Computed values

compound; case; theory; remark; result
SiOCH, modeled as methylated amorphous SiO₂ with 2.8 Si-CH₃ and 1.4 OH per nm²; "reaction O-[C3H9Si]* + Ir(acac)3 → O-Ir(acac)2* + [C3H9Si]acac (Ir(acac)3 = tris(acetylacetonato)iridium) at a full inhibitor layer of (dimethylamino)trimethylsilane (bound by SiMe3(NMe2) + H* → SiC3H9* + C2H7N; 0.7 per nm²), 1.45 nm² cell, gas at 10 Pa"; transition-state theory on optB88-vdW//r2SCAN+rVV10; "not checked against measurements; crowded by its periodic images; from a constrained structure, not a true saddle; one patch of a glass that a learned potential made; the final products' energy is unknown; the slab may have a lower form; with estimated vibrations"; "log10 of the net rate per site in s⁻¹ at 150 °C, ignoring competing reactions -40.5; log10 of the net rate per site in s⁻¹ at 250 °C, ignoring competing reactions -32.9; log10 of the net rate per site in s⁻¹ at 350 °C, ignoring competing reactions -28.3"
amorphous Al₂O₃ with 7.2×10¹⁴ OH/cm²; "reaction O-H* + MoO2Cl2 → O-MoO2Cl* + HCl at a full inhibitor layer of dichlorodimethylsilane (bound by SiMe2Cl2 + H* → SiC2H6Cl* + HCl; 3.6 per nm²), 1.11 nm² cell, gas at 10 Pa"; transition-state theory on ωB97M-V//r2SCAN+rVV10; "not checked against measurements; one patch of a glass that a learned potential made; the slab has a lower form; with estimated vibrations"; "log10 of the net rate per site in s⁻¹ at 250 °C, ignoring competing reactions -18.2; log10 of the net rate per site in s⁻¹ at 400 °C, ignoring competing reactions -14.2; log10 of the net rate per site in s⁻¹ at 550 °C, ignoring competing reactions -11.6"
amorphous Si₃N₄ with 4.3×10¹⁴ cm⁻² NH₂ and 4.3×10¹⁴ cm⁻² NH; reaction N-H* + SiMe2Cl2 → N-SiMe2Cl* + HCl (SiMe2Cl2 = dichlorodimethylsilane), 1.16 nm² cell, gas at 10 Pa; transition-state theory on r2SCAN+rVV10; "this method missed its lab check on sticking probabilities; its edge-sharing tetrahedra may be unusually reactive; one patch of a glass that a learned potential made; other bonds change too; the adsorbed by-product has given its proton to another atom; the slab has a lower form"; "log10 of the net rate per site in s⁻¹ at 150 °C, ignoring competing reactions -2.4; log10 of the net rate per site in s⁻¹ at 250 °C, ignoring competing reactions -2.1; log10 of the net rate per site in s⁻¹ at 350 °C, ignoring competing reactions -1.9; log10 of the net rate per site in s⁻¹ at 450 °C, ignoring competing reactions -1.7"
bare ruthenium(0001); "reaction MoO2Cl2 → MoO2Cl* + Cl* at a full inhibitor layer of aniline (bound by aniline → C6H6N* + ½ H2; 1.9 per nm²), 1.57 nm² cell, gas at 10 Pa"; transition-state theory on optB88-vdW//r2SCAN+rVV10; "not checked against measurements; an upper limit; with estimated vibrations"; "log10 of the net rate per site in s⁻¹ at 250 °C, ignoring competing reactions 4.2; log10 of the net rate per site in s⁻¹ at 400 °C, ignoring competing reactions 4.2; log10 of the net rate per site in s⁻¹ at 550 °C, ignoring competing reactions 4.1"